[DFT (LDA)] Co4Al [C2/m, monoclinic]: net magnetization = 1.02 μB/atom
[HSE06+D3(BJ)] V2Sn3Se10 [C2/m, monoclinic], two-dimensional crystal, 1 ML: net magnetization = 0.13 μB/atom
[DFT-PBEsol] (1 1 0) RuFe2Al3 surface [P4/mmm, tetragonal], d_slab = 8.2 Å: net magnetization = 0.58 μB/atom
[HISS] (11-20) NaTl2CrCl6 surface [P-3m1, trigonal], d_slab = 10.3 Å: net magnetization = 0.30 μB/atom
[DFT-r2SCAN] (1 0 0) Tb2Pd2In surface [P4/mbm, tetragonal], d_slab = 3.8 Å (remark: doubtful: the cell isn't fully relaxed): net magnetization = 2.46 μB/atom
[DFT-PBEsol] (1 1 0) L10 CoNi surface, d_slab = 5.1 Å: net magnetization = 1.30 μB/atom
[DFT-r2SCAN] (1 0 0) ScCoFeGe2 surface [I-4m2, tetragonal], d_slab = 3.9 Å: net magnetization = 0.63 μB/atom
[DFT-HSE06] Cr2Cu2SbS6 [C2/m, monoclinic]: net magnetization = 0.45 μB/atom
[DFT-HSE06] MnCo3B2 [Fmm2, orthorhombic]: net magnetization = 1.23 μB/atom
[DFT-HSE06] (1 1 0) VWSn surface [I4/mmm, tetragonal], d_slab = 6.7 Å (remark: doubtful): net magnetization = 0.56 μB/atom
[DFT-r2SCAN] Mn2PtAg [F222, orthorhombic]: net magnetization = 2.18 μB/atom
[HSEsol] (0 0 1) Gd2ZrO5 surface [Cmcm, orthorhombic], d_slab = 10.9 Å: net magnetization = 1.75 μB/atom
[DFT-r2SCAN] (1 1 0) MnNiSn surface [F-43m, cubic], d_slab = 8.2 Å: net magnetization = 1.40 μB/atom
[r2SCAN+rVV10] NiI3 [R-3, rhombohedral], two-dimensional crystal, 1 ML: net magnetization = 0.26 μB/atom
[DFT-r2SCAN] (0 0 1) Ti2Co surface [I4/mmm, tetragonal], d_slab = 9.5 Å: net magnetization = 0.50 μB/atom
[DFT-HSE06] PrMn2Ge2 [I4/mmm, tetragonal]: net magnetization = 1.96 μB/atom; vs experimental value: saturation moment per atom 1.18 μB (single crystal, 0 K, magnetization)